When C12H8FeMoN2O4 (P21/m) is calculated with r2SCAN+rVV10, the heat of formation is -0.39 eV per atom.

When Mg7Mn (P-6m2) is calculated with DFT (r2SCAN), the heat of formation is 0.04 eV per atom.

We ran DFT (r2SCAN) on TiAg3 (P4/nmm) and found that its heat of formation is -0.03 eV per atom.

When K2DyBiS4 (P2/m) is calculated with r2SCAN+rVV10, the heat of formation is -1.58 eV per atom.

When Na4IrO5 (P-1) is calculated with DFT (r2SCAN), the heat of formation is -1.47 eV per atom.

When Sc4Co2Pd (R-3m) is calculated with DFT (r2SCAN), the heat of formation is -0.34 eV per atom.

When Fr2CuAsCl6 (Fm-3m) is calculated with r2SCAN+rVV10, the heat of formation is -1.44 eV per atom.

When Cs2LiAsS4 (Fddd) is calculated with r2SCAN+rVV10, the heat of formation is -1.05 eV per atom.